| crystal | theory | remark | W_sep [J m-2] |
|---|---|---|---|
| cubic TiRu(100)/rock-salt MgO(100) interface, lattice match 2 | r2SCAN+rVV10 | this method failed a lab check: work of separation | 2.55 |
| fcc Pt(110)/rhombohedral SrNiF6(11-20) interface | r2SCAN+rVV10 | this method failed a lab check: work of separation | 1.29 |